First-principles data

[DFT (PBEsol)] half-Heusler TiCoSb in F-43m, (110) surface, 12.5 Å film (remark: doubtful: it includes the strain energy of another functional's geometry): surface energy σ = 2.14 J/m²
[r2SCAN meta-GGA] tin lead selenide (Sn3PbSe4) in Pm-3m, sodium on the lead site, 1 of 4 replaced (remark: doubtful: the cell's symmetry or starting geometry may have kept it from a lower structure): average distance from the impurity site to the 6 nearest atoms = 2.980 Å
[PBE+D3(BJ)] YCBr in C2/m, sheet, 1 layer: work function φ = 4.54 eV
[revPBE] B20 cobalt monosilicide, (001)-oriented surface, film thickness 6.6 Å: work function φ = 4.44 eV; vs measured: CoSi (P213): work function = 4.87 eV (polycrystal)
[PET-OMAD-S (machine-learned potential)] HfMoAs2 in Imm2, (010) surface, 3.5 Å film: surface energy σ = 1.77 J/m²
[DFT (PBEsol)] iron (Fe), (111) slab, thickness: approx. 10 Å (remark: doubtful): work function φ = 5.33 eV
[PET-OMat-S (machine-learned potential)] ordered Ga0.5Al0.5N in P3m1, neutral interstitial gallium, relative to the pure elements, supercell of 36 atoms: formation energy = 8.40 eV
[DFT (PBEsol)] cadmium aluminum selenide (CdAl2Se4) in I41/amd, indium on the cadmium site, 1 of 4 replaced (remark: doubtful): total magnetization of the cell = 0.002 μ_B, largest local magnetic moment (spin contribution) = 0.000 μ_B
[DFT (PBE)] rocksalt barium selenide, (110)-oriented surface, film thickness 9.3 Å: ionisation energy = 3.94 eV; vs measured: BaSe (cubic, Fm-3m): ionisation energy = 4.7 eV (298 K, photoelectric threshold)
[DFT (PBEsol)] MoSi3C4 in P3m1, neutral vacant silicon site (site 3 of 3), relative to the pure elements, supercell of 32 atoms: formation energy = 5.72 eV
[HSE06@PBE] ordered Cs0.5K0.5Ba2AsBr2 in Imm2: computed VBM–CBM gap = 1.72 eV
[DFT (PBE)] orthorhombic tungsten diphosphide, (010)-oriented surface, film thickness 22.4 Å: work function φ = 4.93 eV